Simulation summary

According to HSE06 (partly with r2SCAN force constants) + T-matrix and Boltzmann transport, hafnium at the aluminum position (Hf_Al) in α-Al₂O₃ (charge +1, no free-carrier scattering, 1e20 defects/cm³, averaged over directions) (remark: the same calculation in r2SCAN missed its lab check on dopants that give free carriers; the defect's scattering is probably a little low; may not be converged in the phonon mesh) has a reduction in lattice thermal conductivity at 300 K of 32 % and an increase in inverse thermal conductivity at 300 K of 13 m K/kW. According to HSE06 (partly with r2SCAN force constants) + T-matrix and Boltzmann transport, fluorine at the oxygen position (F_O) in zincite (ZnO) (charge +1, no free-carrier scattering, 1e20 defects/cm³, averaged over directions) (remark: the same calculation in r2SCAN missed its lab check on dopants that give free carriers; the defect's scattering is probably a little low) has a reduction in lattice thermal conductivity at 300 K of 17 % and an increase in inverse thermal conductivity at 300 K of 3.9 m K/kW. At the PBEsol (partly with r2SCAN force constants) + T-matrix and Boltzmann transport level, arsenic at the gallium position (As_Ga) in alpha-GaN (charge +2, no free-carrier scattering, 1e20 defects/cm³, averaged over directions) (remark: the same calculation in r2SCAN missed its lab check on dopants that give free carriers; the defect's scattering is probably a little low) shows a reduction in lattice thermal conductivity at 300 K of 25 % and an increase in inverse thermal conductivity at 300 K of 1.5 m K/kW. At the r2SCAN + T-matrix and Boltzmann transport level, potassium at the gallium position (K_Ga) in zinc-blende GaAs (charge -2, K relaxed off the site, no free-carrier scattering, 1e20 defects/cm³) (remark: this method missed its lab check on dopants that give free carriers; the defect's scattering is probably a little low; rough, as an atom is too loosely held to be harmonic) shows a reduction in lattice thermal conductivity at 300 K of 64 % and an increase in inverse thermal conductivity at 300 K of 41 m K/kW. At the PBEsol (partly with r2SCAN force constants) + T-matrix and Boltzmann transport level, calcium at the silicon position (Ca_Si) in 4H-SiC (4H polytype, quasi-cubic (k) Si site, charge +1, 3 unpaired electrons, no free-carrier scattering, 1e20 defects/cm³, averaged over directions) (remark: the same calculation in r2SCAN missed its lab check on dopants that give free carriers; the defect's scattering is probably a little low; leaves out scattering by the defect's spin or reorientation; from a small supercell, whose images affect the defect strongly) shows a reduction in lattice thermal conductivity at 300 K of 65 % and an increase in inverse thermal conductivity at 300 K of 4.4 m K/kW. At the HSE06 (partly with r2SCAN force constants) + T-matrix and Boltzmann transport level, carbon at the beryllium position (C_Be) in α-BeO (charge -4, C relaxed off the site, like an interstitial beside a vacancy, no free-carrier scattering, 1e20 defects/cm³, averaged over directions) (remark: the same calculation in r2SCAN missed its lab check on dopants that give free carriers; the defect's scattering is probably a little low) shows a reduction in lattice thermal conductivity at 300 K of 75 % and an increase in inverse thermal conductivity at 300 K of 7.9 m K/kW. At the HSE06 (partly with r2SCAN force constants) + T-matrix and Boltzmann transport level, carbon at the indium position (C_In) in zinc-blende InP in No. 216 (charge +1, no free-carrier scattering, 1e20 defects/cm³) (remark: the same calculation in r2SCAN missed its lab check on dopants that give free carriers; the defect's scattering is probably a little low) shows a reduction in lattice thermal conductivity at 300 K of 62 % and an increase in inverse thermal conductivity at 300 K of 23 m K/kW. According to HSE06 (partly with r2SCAN force constants) + T-matrix and Boltzmann transport, zinc at the cadmium position (Zn_Cd) in zinc-blende CdTe in No. 216 (neutral, 1e20 defects/cm³) (remark: the same calculation in r2SCAN missed its lab check; a lower structure may have been missed; this charge state may not be the stable one) has a reduction in lattice thermal conductivity at 300 K of 7.8 % and an increase in inverse thermal conductivity at 300 K of 13 m K/kW. According to r2SCAN + T-matrix and Boltzmann transport, Mn on Mg's site in MgO in Fm-3m (neutral, 5 unpaired electrons, 1e20 defects/cm³) (remark: this method missed its lab check; leaves out scattering by the defect's spin or reorientation) has a reduction in lattice thermal conductivity at 300 K of 15 % and an increase in inverse thermal conductivity at 300 K of 3.3 m K/kW. According to PBEsol (partly with r2SCAN force constants) + T-matrix and Boltzmann transport, antimony on a lattice site (Sb_Si) in diamond cubic Si (charge +1, no free-carrier scattering, 1e20 defects/cm³) (remark: the same calculation in r2SCAN missed its lab check on dopants that give free carriers) has a reduction in lattice thermal conductivity at 300 K of 51 % and an increase in inverse thermal conductivity at 300 K of 8.1 m K/kW. According to HSE06 (partly with r2SCAN force constants) + T-matrix and Boltzmann transport, Sn on B's site in zinc-blende BP in F-43m (charge +1, no free-carrier scattering, 1e20 defects/cm³) (remark: the same calculation in r2SCAN missed its lab check on dopants that give free carriers; from a small supercell, whose images affect the defect strongly) has a reduction in lattice thermal conductivity at 300 K of 72 % and an increase in inverse thermal conductivity at 300 K of 4.8 m K/kW. At the r2SCAN + T-matrix and Boltzmann transport level, indium at the gallium position (In_Ga) in cubic GaP (neutral, 1e20 defects/cm³) (remark: this method missed its lab check) shows a reduction in lattice thermal conductivity at 300 K of 51 % and an increase in inverse thermal conductivity at 300 K of 9.8 m K/kW. According to HSE06 (partly with r2SCAN force constants) + T-matrix and Boltzmann transport, Cr on Si's site in zinc-blende GeSi in F-43m (ordered model, neutral, 2 unpaired electrons, 1e20 defects/cm³) (remark: the same calculation in r2SCAN missed its lab check; leaves out scattering by the defect's spin or reorientation; from a small supercell, whose images affect the defect strongly; the real, disordered material conducts heat much less well) has a reduction in lattice thermal conductivity at 300 K of 65 % and an increase in inverse thermal conductivity at 300 K of 14 m K/kW. According to PBEsol (partly with r2SCAN force constants) + T-matrix and Boltzmann transport, silicon in an interstitial position (Siᵢ) in cubic BAs in No. 216 (charge +2, no free-carrier scattering, 1e20 defects/cm³) (remark: the same calculation in r2SCAN missed its lab check on dopants that give free carriers; from a small supercell, whose images affect the defect strongly) has a reduction in lattice thermal conductivity at 300 K of 89 % and an increase in inverse thermal conductivity at 300 K of 6.7 m K/kW. According to HSE06 (partly with r2SCAN force constants) + T-matrix and Boltzmann transport, phosphorus at the indium position (P_In) in rhombohedral ZnInGaO₄ in No. 160 (ordered model, charge +2, no free-carrier scattering, 1e20 defects/cm³, averaged over directions) (remark: the same calculation in r2SCAN missed its lab check on dopants that give free carriers; the defect's scattering is probably a little low; the real, disordered material conducts heat much less well; probably a little high, from the phonon mesh) has a reduction in lattice thermal conductivity at 300 K of 22 % and an increase in inverse thermal conductivity at 300 K of 11 m K/kW. According to HSE06 (partly with r2SCAN force constants) + T-matrix and Boltzmann transport, niobium on a lattice site (Nb_C) in diamond (C) (charge +1, Nb relaxed off the site, no free-carrier scattering, 1e20 defects/cm³) (remark: the same calculation in r2SCAN missed its lab check on dopants that give free carriers; from a small supercell, whose images affect the defect strongly) has a reduction in lattice thermal conductivity at 300 K of 82 % and an increase in inverse thermal conductivity at 300 K of 1.7 m K/kW.